Formula	Symmetry	experiment	Functional	Superconducting transition temperature from anisotropic Eliashberg theory with the r2SCAN functional [K]
ThHg₃	P6₃/mmc, hexagonal	-	anisotropic Eliashberg theory in r²SCAN	0.4
La₂Pd₅Au₁₂	R3̄m, rhombohedral	-	anisotropic Eliashberg theory in r²SCAN	0.0
Li3CaB6C6	P-31m	-	anisotropic Eliashberg theory in r²SCAN	51.0
HfTa2Nb5	R-3m	-	anisotropic Eliashberg theory in r²SCAN	12.9
Pd₅BH₄	R3̄m, rhombohedral	-	anisotropic Eliashberg theory in r²SCAN	1.5
Zr₂O₃	P4̄m2, tetragonal	-	anisotropic Eliashberg theory in r²SCAN	0.3
ScPd₂Si	Cmcm, orthorhombic	-	anisotropic Eliashberg theory in r²SCAN	0.1
HgMo₆S₈	R3̄, rhombohedral	HgMo6S8 (monoclinic Mo2S3 type): superconducting temperature = 6.3 K (synthesised at high pressure, not Chevrel phase)	anisotropic Eliashberg theory in r²SCAN	19.0